First-principles data

## ZrTiSe4 (C2/m)
r2SCAN+rVV10 results
remark: doubtful: the gap is so narrow that the bands may be crossed or inverted
calculated energy band gap: 0.06 eV

## w-BN (No. 186), uniaxial [11-20] strain of -2.4%
HSE results
calculated energy band gap: 6.33 eV
measured: unstrained BN (hexagonal, P63/mmc): band gap 6.0 eV